DFT results

Formula, Functional, Minimum adsorbate–surface C–N distance [Å], Minimum adsorbate–surface C–Ti distance [Å], Longest carbon-hydrogen bond length in the adsorbate [Å]
CH2 adsorbed on the N/Ti-terminated TiN(100) surface, rev-vdW-DF2, 1.46, 2.17, 1.12